Calculated properties

* amorphous Ga-Zn oxide (Ga:Zn = 2:1), O atom (bonded to 2 Ga and 1 Zn; 2.50 Å from the defect) at an O vacancy holding one H (charge +1; as H on metal; the missing O was bonded to 3 Ga; nearest metals Ga at 1.6 Å, Ga at 2.2 Å, Ga at 2.7 Å, Zn at 3.2 Å and Ga at 3.5 Å): r2SCAN meta-GGA (remark: such values missed their lab check; a learned potential made the glass; the sign means little, as η is near 1) ¹⁷O quadrupolar coupling constant C_Q -4.43 MHz, quadrupole asymmetry parameter η 0.99
* a-In–Ga–Zn–O with cation ratio In:Ga:Zn = 5:1:3, O atom (bonded to 3 In and 1 Zn at 2.05 to 2.40 Å), quenched, defect-free, sample ID 5: HSE06 on r²SCAN geometries (remark: such values missed their lab check; a learned potential made the glass; the sign means little, as η is near 1) ¹⁷O quadrupolar coupling constant C_Q 2.03 MHz
* amorphous gallium-zinc oxide (1:5 Ga:Zn), O atom (neighbours Ga at 1.84 Å (which has 4 O), Zn at 1.93 Å (4 O), Zn at 2.03 Å (5 O), Zn at 2.04 Å (4 O); 3.05 Å from the defect) at interstitial H (charge -1; as H on metal; nearest metals Zn at 1.7 Å, Zn at 1.8 Å, Zn at 2.9 Å, Zn at 3.0 Å and Ga at 3.1 Å): LAK on r²SCAN geometries (remark: such values missed their lab check; a learned potential made the glass; usually not the lowest form at this charge) ¹⁷O quadrupolar coupling constant C_Q 2.69 MHz, quadrupole asymmetry parameter η 0.73
* amorphous In-Ga-Zn oxide (In:Ga:Zn = 5:1:6), O atom (neighbours Zn at 1.98 Å (which has 3 O), In at 2.05 Å (3 O), In at 2.20 Å (6 O), Zn at 2.38 Å (5 O); 2.9 Å from the defect) at an O vacancy holding one H (charge -1; as H on metal; the missing O was bonded to 1 In and 2 Zn; nearest metals Zn at 1.9 Å, Zn at 2.0 Å, In at 2.4 Å, In at 2.7 Å and Zn at 2.8 Å): LAK on r²SCAN geometries (remark: such values missed their lab check; a learned potential made the glass; metals trap two of the electrons, and in HSE06 such forms are almost never as stable as charge +1) ¹⁷O quadrupolar coupling constant C_Q -2.07 MHz, quadrupole asymmetry parameter η 0.70
* a-In–Ga–Zn–O with cation ratio In:Ga:Zn = 2:1:3, O atom (bonded to 2 In and 2 Zn; 3.13 Å from the defect) at an O vacancy (charge 0; the missing O was bonded to 1 Ga and 3 Zn; nearest metals Ga at 1.6 Å, Zn at 1.7 Å, Zn at 1.9 Å, Zn at 2.4 Å and Zn at 3.4 Å): HSE06 on r²SCAN geometries (remark: such values missed their lab check; a learned potential made the glass) ¹⁷O quadrupolar coupling constant C_Q -2.54 MHz
* amorphous In-Ga-Zn oxide (In:Ga:Zn = 2:3:1), O atom (bonded to 1 In and 3 Ga at 1.81 to 2.28 Å), defect-free, quenched sample 8: r2SCAN meta-GGA (remark: such values missed their lab check; a learned potential made the glass) ¹⁷O quadrupolar coupling constant C_Q -2.16 MHz, quadrupole asymmetry parameter η 0.53
* amorphous indium-zinc oxide (1:2 In:Zn), O atom (bonded to 1 In and 2 Zn at 1.94 to 2.10 Å), quenched, defect-free, sample ID 6: HSE06 on r²SCAN geometries (remark: such values missed their lab check; a learned potential made the glass) ¹⁷O quadrupolar coupling constant C_Q 3.74 MHz
* amorphous gallium-zinc oxide (1:2 Ga:Zn), O atom (bonded to 1 Ga and 3 Zn at 1.87 to 2.11 Å), quenched, defect-free, sample ID 6: HSE06 on r²SCAN geometries (remark: such values missed their lab check; a learned potential made the glass) ¹⁷O quadrupolar coupling constant C_Q 2.91 MHz
* amorphous In-Ga oxide (In:Ga = 2:1), O atom (bonded to 4 In; 3.61 Å from the defect) at interstitial H (charge +1; as a hydroxyl; nearest metals Ga at 2.4 Å, Ga at 2.4 Å, Ga at 2.4 Å, In at 2.8 Å and In at 2.9 Å): r2SCAN meta-GGA (remark: such values missed their lab check; a learned potential made the glass; the sign means little, as η is near 1) ¹⁷O quadrupolar coupling constant C_Q 2.07 MHz, quadrupole asymmetry parameter η 0.96
* a-In–Ga–Zn–O with cation ratio In:Ga:Zn = 4:1:1, O atom (bonded to 2 In and 1 Zn; 3.29 Å from the defect) at an O vacancy (charge 0; the missing O was bonded to 3 In; nearest metals In at 1.7 Å, In at 2.1 Å, In at 2.5 Å, In at 3.1 Å and In at 3.1 Å): LAK on r²SCAN geometries (remark: such values missed their lab check; a learned potential made the glass; it may ionize in a larger cell) ¹⁷O quadrupolar coupling constant C_Q 4.05 MHz
* amorphous InGaZnO4 (cooled at 3 K/ps), O atom (bonded to 2 In, 1 Ga and 1 Zn; to 1 In, 1 Ga and 1 Zn without the defect; 2.43 Å from the defect) at an O vacancy holding one H (charge -1; as H on metal; the missing O was bonded to 3 Ga; nearest metals Ga at 1.7 Å, Ga at 2.0 Å, Ga at 2.2 Å, Ga at 3.0 Å and Zn at 3.3 Å): HSE06 on r²SCAN geometries (remark: such values missed their lab check; a learned potential made the glass; metals trap two of the electrons, and in HSE06 such forms are almost never as stable as charge +1) ¹⁷O quadrupolar coupling constant C_Q 2.69 MHz
* a-In–Ga–Zn–O with cation ratio In:Ga:Zn = 1:1:2, O atom (bonded to 2 In and 1 Zn; 3.91 Å from the defect) at interstitial H (charge +1; as a hydroxyl; nearest metals Zn at 2.4 Å, In at 2.6 Å, In at 2.7 Å, Zn at 2.9 Å and Zn at 3.0 Å): LAK on r²SCAN geometries (remark: such values missed their lab check; a learned potential made the glass) ¹⁷O quadrupolar coupling constant C_Q 3.26 MHz
* amorphous gallium-zinc oxide (5:1 Ga:Zn), O atom (bonded to 3 Ga; 3.45 Å from the defect) at an O vacancy with two H 2.7 and 4.2 Å away (charge +2; as one H on metal and a hydroxyl; the missing O was bonded to 3 Ga; the metals nearest to the vacant site are Ga at 2.0 Å, Ga at 2.1 Å, Ga at 2.4 Å, Ga at 2.8 Å and Ga at 3.4 Å): LAK on r²SCAN geometries (remark: such values missed their lab check; a learned potential made the glass) ¹⁷O quadrupolar coupling constant C_Q 5.37 MHz
* glassy In2O3, O atom (bonded to 3 In; 3.07 Å from the defect) at an O vacancy with one H 2.6 Å away (charge -1; as H on metal; the missing O was bonded to 4 In; the metals nearest to the vacant site are In at 1.8 Å, In at 2.1 Å, In at 2.3 Å, In at 3.0 Å and In at 3.9 Å): HSE06 on r²SCAN geometries (remark: such values missed their lab check; a learned potential made the glass; it may ionize in a larger cell; metals trap two of the electrons, and in HSE06 such forms are almost never as stable as charge +1) ¹⁷O quadrupolar coupling constant C_Q 5.45 MHz
* amorphous indium-gallium oxide (3:1 In:Ga), O atom (bonded to 4 In; 3.17 Å from the defect) at interstitial H (charge -1; as a hydroxyl; nearest metals In at 2.3 Å, In at 2.4 Å, In at 2.7 Å, In at 2.9 Å and In at 2.9 Å): LAK on r²SCAN geometries (remark: such values missed their lab check; a learned potential made the glass; metals trap two of the electrons, and in HSE06 such forms are almost never as stable as charge +1) ¹⁷O quadrupolar coupling constant C_Q 1.71 MHz
* amorphous indium-gallium oxide (1:1 In:Ga), O atom (bonded to 1 In and 2 Ga; 3.74 Å from the defect) at interstitial H (charge +1; as a hydroxyl; nearest metals In at 2.6 Å, In at 2.6 Å, In at 3.0 Å, In at 3.4 Å and In at 3.4 Å): r2SCAN meta-GGA (remark: such values missed their lab check; a learned potential made the glass) ¹⁷O quadrupolar coupling constant C_Q 5.08 MHz, quadrupole asymmetry parameter η 0.20